Calculated properties

## diamond (carbon), Li at a substitutional site (Li_C), charge -2, spin 1/2, about C3v symmetry, nucleus: Li with 7 C at 1.70 to 2.40 Å, part of the defect, 1.86 Å from the atom with the most spin
HSE06 results
⁷Li principal hyperfine coupling constant of smallest magnitude: 5.69 MHz
intermediate-magnitude principal value of the ⁷Li hyperfine tensor: 5.69 MHz
⁷Li A-tensor eigenvalue with the largest absolute value: 24.5 MHz

## monoclinic gallium oxide, Li–Li defect pair (Li_Ga–Li_Ga), charge -1, spin 1/2, on the Ga site with 4 O at a mean 1.84 Å and the Ga site with 4 O at a mean 1.84 Å, about C2 symmetry, nucleus: Li with 4 O at 1.87 to 2.10 Å, part of the defect, 1.91 Å from the atom with the most spin, mean of 2 alike
HSE06 results
⁷Li principal hyperfine coupling constant of smallest magnitude: 1.71 MHz
intermediate-magnitude principal value of the ⁷Li hyperfine tensor: -3.70 MHz
⁷Li A-tensor eigenvalue with the largest absolute value: -4.75 MHz